DFT results

Crystal, Symmetry, Case, Method, Remark, Result, expt.
ordered CsBr0.5Cl0.5, R-3m, "(11-20) surface, 7.5 Å thin film", LAK, -, valence band maximum below the vacuum level 5.58 eV, -
Ga3 N8 Nb3, P-6, "Ga-site In (InGa), 1 out of 6", HSE06@PBE, doubtful, calculated largest eigenvalue gap in the neighborhood of the Fermi level 1.963 eV; calculated electronic gap between occupied and empty levels 1.963 eV, -
Mo1 S3 Se5 W3, P3m1, "neutral missing S atom (VS) (site 2 of 3), pure-element reservoirs, 36-atom supercell", PBE+D3(BJ), -, formation energy 3.67 eV, -
WC-type niobium nitride, -, "(11-20) surface, 8.9 Å thin film", DFT (PBE), -, surface energy γ 2.86 J/m2, -
3R-tantalum disulfide, -, "2D sheet, thickness of 2 layers", PBE+D3(BJ), -, mean distance to the closest neighbouring atom 2.470 Å; vertical height h between the lowest and highest atoms 9.121 Å; average interlayer distance d 5.979 Å, -
SnSi2, Cm, "In substituting for Sn (site 3 of 4), 1 in 12", DFT (PBEsol), -, calculated electronic gap between occupied and empty levels 0.000 eV, -
Ag1 In1 Sn1, Amm2, -, DFT (PBEsol), -, lattice parameter along the a axis 3.002 Å; cell parameter along the b axis 3.472 Å; c-axis lattice parameter 12.91 Å; ρ 8.426 g cm⁻³; mean distance to the closest neighbouring atom 2.981 Å; min. internuclear distance 2.971 Å, -
C1 Ge2 Si2 Sn1, Imm2, "(1 0 0) surface, 7.5 Å thin film", DFT (PBEsol), -, surface energy γ 1.20 J/m2, -
Co2 Ni1 Si6, P-3m1, "(11-20) surface, 3.8 Å thin film", DFT (PBE), -, surface energy γ 1.50 J/m2, -
cadmium telluride (CdTe), P3m1, "neutral missing Te atom (VTe), supercell size: 36 atoms", HSE06@PBE, -, calculated largest eigenvalue gap in the neighborhood of the Fermi level 1.771 eV; calculated electronic gap between occupied and empty levels 1.771 eV, undoped CdTe (phase not stated): band gap = 1.5 eV (rounded value)
indium monosulfide (InS), -, 2D sheet, DFT (PBE), -, electron affinity χ 4.41 eV, -
B2AsSb, R3m, "(11-20) surface, 7.0 Å film", DFT-LDA, -, mean distance to the closest neighbouring atom 2.064 Å; z_max − z_min of the slab's atomic positions 5.958 Å; min. internuclear distance 2.005 Å, -